First-principles data

Q: What does hybrid DFT (HSE06) give for TaHfInC (P3̄m1)?
A: The theoretical band gap E_g is 0.00 eV.

Task: estimate the DFT-PBEsol result for YTiPO (P4/nmm) (with the lattice vectors of YRuPO).
Answer: theoretical band gap E_g 0.00 eV

Task: estimate the r2SCANh result for RbCdYF₆ (P312) (with the lattice vectors of RbCdBiF₆).
Answer: theoretical band gap E_g 6.77 eV

Q: What does hybrid DFT (HSE06) give for Ca₂SnSe₃ (P3̄m1)?
A: The theoretical band gap E_g is 1.85 eV.

Q: What does M06-HF give for Pb4Cd2S3Se3 (C2/m) (+2.25% uniaxial strain along [010], other dimensions held)?
A: The theoretical band gap E_g is 5.64 eV.

Task: estimate the hybrid DFT (HSE06) result for ordered OsSi₀.₇₅Ge₀.₂₅ (R3).
Answer: theoretical band gap E_g 1.07 eV

Task: estimate the WC result for Al₃BP₃As (Pmm2) (+1% isotropic strain within the (001) plane).
Answer: theoretical band gap E_g 0.68 eV

Q: What does HSE12+SOC give for CaAg₂Ga₃ (P6/mmm)?
A: The theoretical band gap E_g is 0.00 eV.